Formula & Symmetry & Case & Functional & avg. 1NN radial relaxation around the defect (+ outward, − inward) [angstrom] & Maximum change in position of a host atom [angstrom] \\
\hline
Ge₂Sc₂Te₅ & #164 & neutral Sc on the Ge site (Sc_Ge), 36 atoms/cell & rev-vdW-DF2 & -0.035 & 0.093 \\